Crystal; Space group; Method; Result; experiment
orthorhombic LuRhPtSi; Cmcm, No. 63; DFT-r2SCAN; magnetic moment per atom 0.0 μB per atom; -
trigonal MnAg₉O₂; P-3m1, No. 164; DFT-r2SCAN; magnetic moment per atom 0.0 μB per atom; -
cubic Li₂AgPb; F-43m, No. 216; DFT-r2SCAN; magnetic moment per atom 0.0 μB per atom; -
orthorhombic Ag₂S; Cmcm, No. 63; r²SCANh; ΔEf -0.2 eV atom⁻¹; Ag2S (alpha, orthorhombic, P21/c): formation enthalpy = -32.59 kJ/mol (298 K)